Calculated properties

- In5Al2P4Sb3 in Cm, neutral Sb-on-In antisite (site 1 of 5), 42-atom cell: r2SCAN computed gap between filled and empty levels 0.033 eV
- W2MoCrN4 (tungsten molybdenum chromium nitride) in #187, neutral N vacancy (next to 3 Cr and 3 W), 32-atom cell: r2SCAN mean outward shift of the defect site's first shell of neighbours 0.011 Å, largest shift of a host atom 0.166 Å
- ordered La7In0.5Al0.5 in #123: HSE06 density of states within about 0.4 eV of the Fermi level 1.070 states/eV per atom
- CoNiAs (cobalt nickel arsenide) in #189, (10-10) facet, 15.6 Å film: r2SCAN mean distance to the nearest neighbour 2.292 Å, distance between the film's outermost nuclei 14.09 Å, shortest distance between two atoms 2.233 Å